DFT results

r2SCAN shifted to the HSE06 gap gives NaGeO(PO₄) (C2/c) a n_∞ of 1.70, an ion-clamped dielectric constant of 2.89, a refractive index n (λ = 589 nm) of 1.71, a long-wavelength refractive-index anisotropy of 0.032, a double refraction for 589 nm light of 0.032 and a V_d of 68.